Calculated properties

- VRuGa in No. 107: PBEsol lowest optical-branch frequency at the BZ center (negative for an imaginary mode) 189.2 1/cm
- Mg7Sn in I4/mmm: PBEsol lowest optical-branch frequency at the BZ center (negative for an imaginary mode) 89.37 1/cm